According to r²SCAN, the antiphase boundary on (110) in InAs (space group F-43m) (2% biaxial in-plane compression, following lateral sliding out of the ideal configuration) (remark: not checked against measurements) has a fault energy per unit area of 469 mJ/m². According to RPBE on r2SCAN geometries, the intrinsic stacking fault on (111) in Au (space group Fm-3m) (2% biaxial compressive strain in the plane) (remark: not checked against measurements) has a fault energy per unit area of 5.6 mJ/m². According to RPBE on r2SCAN geometries, the (111) intrinsic stacking fault in a random fcc Cu<sub>0.75</sub>Pd<sub>0.25</sub> alloy (in the absence of segregation) (remark: the same calculation in r2SCAN missed its lab check) has a stacking fault energy of 46.9 mJ/m². According to r²SCAN, the coherent twin boundary on (111) in GaSb (space group F-43m) (rotation twin, with 10×10²⁰ conduction electrons per cubic centimetre) (remark: not checked against measurements) has a fault energy per unit area of 16.5 mJ/m². According to PBEsol on r2SCAN geometries, the I2 stacking fault on (0001) in Os (space group P6<sub>3</sub>/mmc) (remark: not checked against measurements) has a fault energy per unit area of 778 mJ/m². According to HSE06 on r2SCAN geometries, the inversion domain boundary of the type IDB* on (11-20) in ZnS (space group P6<sub>3</sub>mc) (with an in-plane translation away from the ideal structure) (remark: not checked against measurements) has a fault energy per unit area of 172 mJ/m². According to LDA on r2SCAN geometries, the I3 (T2) stacking fault on (0001) in ZnO (space group P63mc) (remark: not checked against measurements) has a fault energy per unit area of 51.2 mJ/m². At the PBEsol on r2SCAN geometries level, the intrinsic stacking fault on (111) in AlSb (space group F-43m) shows a fault energy per unit area of 22.2 mJ/m². According to r²SCAN, the coherent twin boundary on (111) in C (space group Fd-3m) (remark: not checked against measurements) has a fault energy per unit area of 122 mJ/m² and an unrelaxed fault energy of 149 mJ/m². At the PBEsol on r2SCAN geometries level, the intrinsic stacking fault on (111) in Pd (space group Fm-3m) (under 3% tensile strain along the plane's normal, counting the work against that constant stress) (remark: not checked against measurements) shows a fault energy per unit area of 134 mJ/m². According to HSE06 on r2SCAN geometries, the I1 stacking fault on (0001) in BeO (space group P63mc) (under 3% compressive strain along the plane's normal, counting the work against that constant stress) (remark: not checked against measurements) has a fault energy per unit area of 55.9 mJ/m². According to LDA on r2SCAN geometries, the coherent twin boundary on (111) in Si (space group Fd-3m) (2% biaxial compressive strain in the plane) (remark: not checked against measurements) has a fault energy per unit area of -6.5 mJ/m². According to HSE06 on r2SCAN geometries, the coherent twin boundary on (111) in SiC (space group F-43m) (rotation-type twin) (remark: not checked against measurements) has a fault energy per unit area of -6.4 mJ/m². According to PBEsol on r2SCAN geometries, the coherent twin boundary on (111) in Ge (space group Fd-3m) (electron concentration 2×10²⁰ cm⁻³) (remark: not checked against measurements) has a fault energy per unit area of 32.1 mJ/m². At the HSE06 on r2SCAN geometries level, the I2 stacking fault on (0001) in a random wurtzite Al0.833B0.167N alloy (in the absence of segregation) (remark: the same calculation in r2SCAN missed its lab check) shows a stacking fault energy of 213 mJ/m². According to r²SCAN, the intrinsic stacking fault on (111) in ZnSe (space group F-43m) (2% biaxial compressive strain in the plane) (remark: not checked against measurements) has a fault energy per unit area of 13.3 mJ/m².